{"formula": "BaMgHg₂Al₂", "sg": "P3̄m1", "xc": "DFT (PBEsol)", "formation energy [eV/atom]": -0.3}
{"formula": "FrAu₂CuSe₂", "sg": "C2/m", "case": "+1% uniaxial deformation along [010]", "xc": "hybrid DFT (HSE06)", "computed direct band gap [eV]": 2.427}